- a-WO$_{3}$ surface (4.1 OH nm⁻²) representing the native oxide of tungsten, reaction butanal → butanal* (bound by its C and its O), 1.46 nm² periodic slab model: HSE06-D3(BJ)//r2SCAN+rVV10 (remark: r2SCAN+rVV10 missed its lab check on barriers; a higher saddle may lie on the way; an unconfirmed saddle; one patch of a glass that a learned potential made) barrier height measured from the adsorbed state 0.99 eV, apparent barrier (transition state vs. separated reactants) -0.01 eV